Calculated properties

diffusion of the interstitial F along the coincidence interface of tetragonal MoSi2(110) with β-Si3N4(0001) (3:1 lattice match, 29.9° rotation, strains of 3.1% and 2.8% in Si3N4) was studied in PBEsol (remark: the same calculation in r2SCAN missed its lab check; an idealized interface; some host atoms leave their sites in the lowest form), where its segregation energy relative to the same defect in bulk MoSi2 (negative = favourable) equals -4.71 eV.

diffusion of the Si self-interstitial along the (211) twin boundary in C11b MoSi2 was studied in RPBE (remark: not checked against measurements), where its segregation energy relative to the same defect in bulk MoSi2 (negative = favourable) equals -3.28 eV.